* M-phase (P21/c) Hf0.5Zr0.5O2 (001) film with 6 layers of metal ions and vacuum on both sides, Hf and Zr in alternate planes, with 2 NH3 taken up on each face per 27 Å² cell: r2SCAN+rVV10 (remark: not checked against measurements; sensitive to the arrangement of H) CN_eff (cation layer 1 from the higher-E_vac side) 6.6, CN_eff (cation layer 2 from the higher-E_vac side) 6.7, CN_eff (cation layer 3 from the higher-E_vac side) 6.7, CN_eff (cation layer 4 from the higher-E_vac side) 6.7, CN_eff (cation layer 5 from the higher-E_vac side) 6.7, CN_eff (cation layer 6 from the higher-E_vac side) 6.6
* diamond-cubic germanium (space group Fd-3m, No. 227), substitutional O, neutral, O relaxed off the site: r2SCAN + T-matrix and Boltzmann transport (remark: this method missed its lab check; rough, as it's largely extrapolated to long waves; rough, as an atom is too loosely held to be harmonic; sensitive to a small gap between the defect's levels) lattice thermal conductivity κL (300 K, 1e21 defects/cm³) 7.18 W/m·K
* OH-covered monoclinic HfO2(-111) (2.3 terminal OH nm⁻², 2.3 bridging OH nm⁻²), band of the bend of OH bonded to two Hf (the higher in wavenumber of 2 such; one mode per cell) at the reacting site after the step O-H* + O-HfCl3* → (O)2HfCl2* + HCl (earlier: HfCl4 binds at O-H and loses Cl as HCl), 1.3 nm² cell: rev-vdW-DF2 (remark: not checked against measurements; the product may have lower forms) infrared intensity I⊥ (per cell, field perpendicular to the surface plane) 1.0 km/mol
* a-InZnO (In:Zn = 5:1), O atom (bonded to 4 In; 2.96 Å from the defect) at an O vacancy holding two H (charge 0; as two H on metals; the missing O was bonded to 4 In and 1 Zn; nearest metals Zn at 1.7 Å, In at 2.4 Å, In at 2.6 Å, In at 2.7 Å and In at 2.7 Å): DFT (r2SCAN) (remark: such values missed their lab check; a learned potential made the glass) NQCC C_Q for ¹⁷O -1.90 MHz, EFG tensor asymmetry 0.83